First-principles data

HSE06 predicts that RhGeO4 (space group Cmmm) (+1% uniaxial strain along [010]) has an average volume per atom of 10 Å3/atom. SevenNet-l3i5 (machine-learned potential) predicts that orthorhombic Nb3B4 (space group Immm) (remark: without LO-TO splitting) has a top zone-centre optical mode of 730 cm^-1.